Simulation summary

crystal; space group; case; theory; remark; result
zinc blende GaAs; -; migration of the silicon interstitial, q=0; RPA+ on HSE06's orbitals; -; migration energy barrier for 3D percolation 0.85 eV
3C-SiC; -; migration of the chromium interstitial, q=+1, unpaired electrons: 5; RPA+ on r²SCAN's orbitals; this method missed its lab check; migration energy barrier for 3D percolation 3.09 eV
zinc blende ZnTe; -; migration of the germanium interstitial, q=+2; r²SCAN; this method missed its lab check; migration energy barrier for 3D percolation 1.29 eV
hexagonal BN; #194; migration of the ruthenium interstitial, q=+2; HSE; -; E_mig within the (0 0 1) plane 2.79 eV
β-Ga2O3; #12; migration of the manganese interstitial, q=+3, unpaired electrons: 4; r²SCAN; -; "migration barrier along [0 1 0] 0.60 eV; migration barrier ΔEm in all three dimensions (upper limit) 1.31 eV"
tetragonal AgScCr2O8 (silver scandium chromium oxide); #119; silver diffusion via vacancies, ion charge: 1, path: the easiest; r²SCAN on a learned potential's paths; -; migration energy 1.59 eV
hexagonal La2O3; #164; migration of the vanadium interstitial, q=+2, unpaired electrons: 3; r²SCAN; The lowest form's or the saddle's largest moves, in the smaller cell and then in HSE06, add up to over 0.8 Å, so HSE06's value is less sure; "E_mig within the (0 0 1) plane 1.83 eV; migration barrier ΔEm in all three dimensions (upper limit) 2.90 eV"
GaN; -; F migration by the interstitial mechanism, wurtzite, charge -1; RPA+ on HSE06's orbitals; this method missed its lab check; migration barrier along [0 0 1] 2.05 eV
bixbyite In2O3; #206; migration of the hafnium interstitial, q=+4; HSE; In r2SCAN a form with the displaced host atom further from the guest, or the host further rearranged, lies up to 0.9 eV below the lowest compact form; migration energy (Em) for three-dimensional transport 1.45 eV
zinc blende InP; -; migration of the lanthanum interstitial, q=+3; RPA+ on HSE06's orbitals; -; migration energy barrier for 3D percolation 0.89 eV
rock salt NaCl; -; sodium diffusion via vacancies, q=-1; RPA+ on HSE06's orbitals; -; migration energy for a nearest-neighbour jump of 3.97 Å 0.67 eV
Y2O3; Ia-3; Si migration by the interstitial mechanism, bixbyite, charge 0; r²SCAN; -; migration energy (Em) for three-dimensional transport 1.48 eV
monoclinic ZrO2; #14; migration of the lithium interstitial, q=+1; r²SCAN; -; "E_mig within the (1 0 0) plane 1.11 eV; migration barrier ΔEm in all three dimensions (upper limit) 2.39 eV"
SiGe; -; P migration by the interstitial mechanism, ordered zinc-blende, charge -1; RPA+ on r²SCAN's orbitals; r2SCAN's gap at that k-point is only 0.30 eV in one structure, and the RPA is unsure at small gaps; migration energy barrier for 3D percolation 0.59 eV
zinc blende GaP; #216; migration of the tantalum interstitial, q=+2, unpaired electrons: 3; HSE; "If the spin changes on the way, to 1 unpaired electrons, the barrier in r2SCAN could be as low as 1.89 eV; If the spin changes on the way, to 1 unpaired electrons, the barrier in HSE06 could be as low as 2.06 eV"; migration energy (Em) for three-dimensional transport 2.25 eV
TiO2; P42/mnm; P migration by the interstitial mechanism, rutile, charge +5; r²SCAN; In r2SCAN a form with the displaced host atom further from the guest, or the host further rearranged, lies up to 0.5 eV below the lowest compact form; "migration barrier along [0 0 1] 0.68 eV; migration barrier ΔEm in all three dimensions (upper limit) 2.23 eV"
wurtzite ZnO; #186; migration of the palladium interstitial, q=+1, unpaired electrons: 1; HSE; -; E_mig within the (0 0 1) plane 0.46 eV
zinc blende CdTe; -; migration of the chlorine interstitial, q=-1; RPA+ on r²SCAN's orbitals; this method missed its lab check; migration energy barrier for 3D percolation 0.83 eV
polar orthorhombic HfO2; #29; migration of the nitrogen interstitial, q=-3; r²SCAN; r2SCAN's barrier changed by -0.35 eV from the smaller supercell to the larger, so it may not be converged in the cell's size; "migration barrier along [0 0 1] 1.28 eV; diffusion barrier in the (0 1 0) plane (upper limit) 1.44 eV; migration barrier ΔEm in all three dimensions (upper limit) 2.15 eV"
garnet Y3Al5O12; #230; migration of the cobalt interstitial, q=+3, unpaired electrons: 4; HSE; -; migration energy (Em) for three-dimensional transport 0.97 eV
tetragonal SrTiO3; -; oxygen diffusion via vacancies, q=+2; CCSD(T) embedded in RPA+; not checked against measurements; migration energy for a nearest-neighbour jump of 2.77 Å 0.51 eV
orthorhombic TaSbO4; #52; antimony diffusion via vacancies, ion charge: 3, path: the easiest; HSE06 on a learned potential's paths; -; migration energy 1.79 eV
ZrSiO4; I41/amd; Ti migration by the interstitial mechanism, zircon-type, charge +4; r²SCAN; In r2SCAN a form with the displaced host atom further from the guest, or the host further rearranged, lies up to 0.6 eV below the lowest compact form; "migration barrier along [0 0 1] 0.59 eV; migration barrier ΔEm in all three dimensions (upper limit) 1.38 eV"
SiO2; -; F migration by the vacancy mechanism, α-quartz, on O's site, paired with a vacancy of O, charge +1; CCSD(T) embedded in RPA+; "r2SCAN's barrier changed by +0.31 eV from the smaller supercell to the larger, so it may not be converged in the cell's size; The r2SCAN search in 72 sites also met a path whose top is at only about 4.1 eV; At the highest saddle the closed shell isn't the lowest electronic state; A doubles amplitude reaches 0.22, so one determinant may be a poor start; this method missed its lab check"; migration energy barrier for 3D percolation 5.01 eV
tetragonal MgZnSe2 (magnesium zinc selenide); #115; magnesium diffusion via vacancies, ion charge: 2, path: the easiest; r²SCAN+rVV10 on a learned potential's paths; -; migration energy 0.71 eV
rock salt PbSe; #225; lead diffusion via vacancies, ion charge: 2, path: the easiest; r²SCAN+rVV10 on a learned potential's paths; -; migration energy 1.74 eV
Ca3Al2P4; C2/c; P migration by the vacancy mechanism, charge: -3, path: the easiest; HSE06 on a learned potential's paths; -; migration energy 0.88 eV
cation-ordered rock salt Li3NbO4; -; lithium diffusion via vacancies, ion charge: 1, path: the easiest; HSE06 on a learned potential's paths; -; migration energy 0.50 eV
corundum Al2O3; -; migration of the iron interstitial, q=+2; RPA+ on HSE06's orbitals; "At the highest saddle the closed shell isn't the lowest electronic state; If the spin changes on the way, to 4 unpaired electrons, the barrier in r2SCAN could be as low as 3.06 eV; If the spin changes on the way, to 4 unpaired electrons, the barrier in HSE06 could be as low as 2.54 eV; If the spin changes on the way, to 2 unpaired electrons, the barrier in r2SCAN in the smaller cell could be as low as 3.61 eV; The program warned of excitonic_instability; this method missed its lab check"; migration barrier along [0 0 1] 4.63 eV
HfSiO4; -; S migration by the vacancy mechanism, zircon-type, on O's site, paired with a vacancy of O, charge +2; r²SCAN; this method missed its lab check; migration energy barrier for 3D percolation 2.47 eV
cubic Sr6ZrO8 (strontium zirconium oxide); #225; oxygen diffusion via vacancies, ion charge: -2, path: the easiest; HSE06 on a learned potential's paths; -; migration energy 2.16 eV
zinc blende ZnSe; #216; migration of the Sn(Zn)–Vac(Zn) pair, q=0; HSE; -; "migration energy (Em) for three-dimensional transport 1.33 eV; maximum saddle-point energy of jumps in which the solute moves 1.33 eV"